[r2SCAN with HSE06 band edges] Ba2LaTaO6 [C2/m], K on Ba's site: zero-phonon line energy E_ZPL for capture of an electron by the defect with charge 0 = 4.19 eV, reorganization energy for electron capture by the q = 0 defect = 1.40 eV, average phonon energy for electron capture in charge state 0 = 52 meV, lower bound on the Huang–Rhys factor S for electron capture in charge state 0 = 26.9, classical electron capture barrier for charge state 0 = 1.39 eV, emission maximum assuming radiative electron capture by a center of charge 0 = 2.79 eV
[r2SCAN] Rb2Pt(CN)4 (rubidium tetracyanoplatinate(II)) [Imma], (100) surface, top layer a half-occupied layer of Rb, then N: tensile surface stress τ averaged over in-plane directions = -0.3 N/m
[HSE06] Sr2P2O7 (strontium diphosphate) [Pnma], (011) surface, top layer Sr, then O, from the bulk band edges: conduction band minimum below the vacuum level = -0.77 eV
[HSE06] BaSe2 (barium diselenide) [C2/c], As_{Se} defect: charge-state transition level (0/1+) referenced to the VBM = 0.28 eV, donor ionization energy (0/1+) = 1.36 eV, acceptor ionization energy (1-/0) = 1.19 eV, charge-state transition level (1-/0) under the CBM = 0.45 eV
[HSE06] tetragonal strontium tungstate, F_{O} defect: charge-state transition level (0/1+) referenced to the VBM = 4.17 eV, donor ionization energy (0/1+) = 1.88 eV, acceptor ionization energy (1-/0) = 5.48 eV, charge-state transition level (1-/0) under the CBM = 0.57 eV
[r2SCAN+rVV10] GaBr2 (gallium(II) bromide) [Pnna], (100) surface, top layer Ga, then a half-occupied layer of Br and 2 Br: outward displacement of the outermost Ga atoms relative to the slab centre = -0.23 Å
[r2SCAN with HSE06 band edges] ScAl7N8 [Cm], Al vacancy, site 2a at 0.51 0 0.01 (remark: further charges may be stable): charge-state transition level (2+/3+) referenced to the VBM = 1.18 eV, charge-state transition level (2+/3+) under the CBM = 4.17 eV, charge-state transition level (0/2+) referenced to the VBM = 1.35 eV, charge-state transition level (0/2+) under the CBM = 4.00 eV, acceptor ionization energy (1-/0) = 1.52 eV, charge-state transition level (1-/0) under the CBM = 3.83 eV
[r2SCAN] zavaritskite (bismuth oxide fluoride) [P4/nmm], (101) surface, top layer Bi, then O, from the bulk band edges: conduction band minimum below the vacuum level = 1.76 eV
[r2SCAN] Zn2Si2AsP3 [C2], self-localized hole (remark: no self-trapped carrier was found): polaron stabilization energy = 0.00 eV
[r2SCAN] YSn2 [Cmcm], Va_{Y}^{0} defect, at the Y-rich extreme: unrelaxed defect formation energy = 3.79 eV
[HSE06] CuC3NH4I [P-1], S_{N} defect: charge-state transition level (0/1+) referenced to the VBM = 0.09 eV, donor ionization energy (0/1+) = 1.94 eV, acceptor ionization energy (1-/0) = 1.93 eV, charge-state transition level (1-/0) under the CBM = 0.10 eV
[r2SCAN with HSE06 band edges] La2TiO5 [Pnma], interstitial H, in the growth that favours it most: defect formation enthalpy with the Fermi energy at midgap = 0.57 eV
[r2SCAN with HSE06 band edges] Li4GeO4 [Cmcm], interstitial O (remark: further charges may be stable): PL FWHM (300 K, hole capture, initial charge -2) = 0.69 eV
[HSE06] C12H18Br4 [Cc], S_{Br} defect, on the 4a site, fractional coordinates 0.29, 0.46, 0.64: charge-state transition level (0/1+) referenced to the VBM = 0.11 eV, donor ionization energy (0/1+) = 5.24 eV, acceptor ionization energy (1-/0) = 2.90 eV, charge-state transition level (1-/0) under the CBM = 2.46 eV
[r2SCAN with HSE06 band edges] ordered Mg0.75Zn0.25S [P-43m], F_{S} defect (remark: further charges may be stable): zero-phonon line energy E_ZPL for capture of a hole by the defect with charge -1 = 3.33 eV, Franck–Condon relaxation energy on hole trapping by the -1 charge state = 1.18 eV, average phonon energy for hole capture in charge state -1 = 28 meV, Huang–Rhys factor (lower bound) for hole capture in the -1 charge state = 41.7, classical activation energy for non-radiative capture of a hole by the defect with charge -1 = 0.98 eV, peak photon energy emitted if hole capture by the -1 charge state is radiative = 2.15 eV
[r2SCAN] B1 yttrium monoselenide, (111) surface, top layer a half-occupied layer of Se, then Y: outward displacement of the outermost Se atoms relative to the slab centre = -0.06 Å
[r2SCAN] Cu2FeSnSe4 (CFTSe) [I-42m], (110) surface, top layer a half-occupied layer of Se, then FeSnSe2: workfunction = 5.24 eV
[r2SCAN+rVV10] ZrHTeBr [R3m]: E_exfol = 18.4 meV/Å^2, exfoliation energy = 54 meV atom⁻¹, vacuum level shift ΔE_vac across the layer = 0.85 eV, layer thickness between outermost atomic planes = 3.86 Å
[r2SCAN] TiV2N [P4/nmm], (100) surface, top layer TiV2N, then TiV2N: specific surface energy = 2.70 J/m^2
[r2SCAN+rVV10 with HSE06 band edges] AlICl6 [P2_1], Cl_{i} defect (remark: From another starting structure this defect rearranged the whole cell, so a lower form exists, its energies are upper limits, and its levels may be wrong): zero-phonon line energy E_ZPL for capture of an electron by the defect with charge 0 = 1.92 eV, reorganization energy for electron capture by the q = 0 defect = 1.24 eV, emission maximum assuming radiative electron capture by a center of charge 0 = 0.69 eV, emission bandwidth at room temperature for electron capture by a center of charge 0 = 0.61 eV
[HSE06] Ruddlesden–Popper Ba3Hf2S7 [I4/mmm], (101) surface, top layer a half-occupied layer of Ba, then S, from the bulk band edges: valence band maximum below the vacuum level = 4.95 eV
[HSE06] Zn3Te2Se [Cc], Nd_{Zn} defect, on the 4a site, fractional coordinates 0, 0.08, 0 (remark: 4f levels left out): charge-state transition level (0/1+) referenced to the VBM = 2.21 eV, donor ionization energy (0/1+) = 0.02 eV
[r2SCAN+rVV10 with HSE06 band edges] AgGaP2Se6 [P-31c], Sb on Se's site, in the growth that favours it most: formation energy at the VBM for charge state +1 = 1.21 eV, formation energy at the VBM for charge state 0 = 1.60 eV, formation energy at the VBM for charge state -1 = 2.66 eV
[r2SCAN with HSE06 band edges] Si5O(PO4)6 [R-3], B on Si's site, site 6c at 0 0 0.43 (remark: further charges may be stable): emission bandwidth at room temperature for electron capture by a center of charge 0 = 1.08 eV
[r2SCAN] Zr2AlC MAX phase: atomic volume = 17.4 Å^3/atom
[HSE06] CaBi2O4 [C2/m], F on O's site, site 4i at 0.37 0 0.04 (remark: further charges may be stable): charge-state transition level (0/1+) referenced to the VBM = 2.90 eV, donor ionization energy (0/1+) = 0.02 eV
[r2SCAN] LaB2C2 [P4/mbm], Va_{La}^{0} defect, at the La-rich extreme: unrelaxed defect formation energy = 3.89 eV
[r2SCAN] BaIrZnGa2 [P4/mmm], (101) surface, top layer ZnGa, then BaIrGa: workfunction = 3.71 eV
[r2SCAN] SrEr2S4 [Pnma], (100) surface, top layer Sr, then S, from the bulk band edges (remark: 4f levels left out): valence band maximum below the vacuum level = 4.86 eV
[r2SCAN+rVV10] ZnMnAl4Se8 [P-4], (001) surface, ending in half a plane of Al over 2 Se and MnAl, from the bulk band edges: valence band maximum below the vacuum level = 7.29 eV
[r2SCAN with HSE06 band edges] B1 magnesia, Ga_{Mg} defect, in the growth limit that most favours this defect (remark: further charges may be stable): formation energy at the VBM for charge state +1 = -3.03 eV, formation energy at the VBM for charge state -1 = 8.35 eV
[r2SCAN] CaNiSn2 [Cmcm], (100) surface, ending in CaNiSn2 over CaNiSn2: tensile surface stress τ averaged over in-plane directions = 1.6 N/m